{"formula": "amorphous oxide of Ga and Zn in the atomic ratio 1:5", "case": "O atom (neighbours Ga at 2.03 Å (which has 5 O), Zn at 2.03 Å (4 O), Zn at 2.07 Å (4 O), Zn at 2.12 Å (4 O)), defect-free, melt-quenched sample 6", "xc": "DFT (r2SCAN)", "remark": "not checked against measurements; a learned potential made the glass", "initial-state ΔBE(O 1s) vs. the O mean in the defect-free film [eV]": 0.12}
{"formula": "gaseous BCl(NiPr2)", "case": "name: chloro(diisopropylamido)boron", "xc": "ωB97M-V//ωB97X-D3(BJ)", "remark": "not checked against measurements", "adiabatic electron affinity EA_ad [eV]": 0.60}